Computed values

Q: What does MACE-MPA-0 (machine-learned potential) give for SrCd2YTe4 [P2/m, #10]?
A: The volume is 32.8 Å3/atom.

Q: What does hybrid DFT (HSE06) give for Mo6C5 [C2/m]?
A: The volume is 11.2 Å3/atom.

Task: estimate the DFT (r2SCAN) result for Sc2HfNiCu2Al3 [Amm2, #38] (+1.2% (001) biaxial strain).
Answer: volume 16.3 Å3/atom

Task: estimate the PET-OMat-S (machine-learned potential) result for IrPtCuAl3 [Pmm2].
Answer: volume 16.7 Å3/atom